- post-perovskite CaPtO3: r2SCAN density 8.23 g/cm³, energy above competing phases -16 meV/atom, cohesive energy 5.05 eV/atom
- monoclinic SClF [P21, #4]: r2SCAN+D4 density 2.29 g/cm³
- Sb2As2Te3 [R-3m]: r2SCAN+rVV10 density 6.62 g/cm³, cohesive energy 2.70 eV/atom, states at Fermi level 0.157 per eV per atom
- pyrite-type PtBi2: PBE density 12.78 g/cm³, energy above competing phases 9 meV/atom, cohesive energy 3.77 eV/atom, states at Fermi level 0.33 per eV per atom; vs measured: density 13.526 g/cm³ (pyrite, 298 K)
- orthorhombic MnPt3O6 [Cmmm, #65]: r2SCAN density 10.72 g/cm³, energy above competing phases 63 meV/atom, cohesive energy 4.67 eV/atom
- NiTeO3·H2O [P21]: r2SCAN+U density 4.27 g/cm³, energy above competing phases 14 meV/atom
- trigonal Ba3Cu2Cd2Sb4 [P-3m1, #164]: r2SCAN+rVV10 density 6.26 g/cm³, energy above competing phases 31 meV/atom, cohesive energy 3.37 eV/atom
- cubic CaY2O4 [Fd-3m, #227]: r2SCAN density 4.23 g/cm³, energy above competing phases 57 meV/atom, cohesive energy 6.73 eV/atom
- rhombohedral ordered Sr0.5Ca0.5CO3 [R-3, #148]: r2SCAN density 3.10 g/cm³, energy above competing phases 22 meV/atom, cohesive energy 6.04 eV/atom
- PbCdSe2 [P3m1]: r2SCAN+rVV10 density 6.75 g/cm³, energy above competing phases 49 meV/atom, cohesive energy 3.11 eV/atom
- orthorhombic Rb2Li3InTe4 [C222, #21]: PBE density 4.12 g/cm³, energy above competing phases -26 meV/atom, cohesive energy 2.78 eV/atom
- LiV3O6 [P1]: r2SCAN+U density 4.33 g/cm³, energy above competing phases 32 meV/atom
- rhombohedral KPdCrF6 [R-3m, #166]: r2SCAN+U density 3.83 g/cm³
- Nb4C2Te3 [P-6m2]: PBE density 7.20 g/cm³, energy above competing phases 72 meV/atom, cohesive energy 6.13 eV/atom, states at Fermi level 0.69 per eV per atom
- orthorhombic HfNiIr2 [Cmcm, #63]: r2SCAN density 17.66 g/cm³, energy above competing phases 54 meV/atom, cohesive energy 6.99 eV/atom, states at Fermi level 0.73 per eV per atom
- CsRbK2Te6 [Pm], no spin: r2SCAN density 4.35 g/cm³, cohesive energy 2.54 eV/atom